near-interface Zn_Hf in an a-HfO₂/a-In₃GaZn₂O₈ stack, interface 2, depth 5.8 Å into a-HfO₂, 6 oxygen neighbors
functional: HISS
remark: one site in one model; the same calculation in HSE06 missed its lab check
(0/-2) charge transition level above the VBM of amorphous In₃GaZn₂O₈: 1.76 eV